According to r²SCAN, the (31-2) face of BiSn2Co3VTaZr [Cm] (NSP calculation) (remark: may be polar) has a surface energy of 2.0 J/m^2.
According to r²SCAN, Sr2PtGe3 [Pmm2] has a bulk modulus K of 61 GPa.
According to DD-r2SCANH with spin-orbit coupling, Na2BiS2 [P-1] has a DD-r²SCANH direct–fundamental gap difference Eg,dir − Eg of 0.26 eV.
At the r²SCAN level, WGa2Zn3Li6S12 [P222] shows a theoretical density of 3.21 g/cm3, an E_compound − E_competing phases of 52 meV atom⁻¹ and an E_coh of 3.71 eV/atom.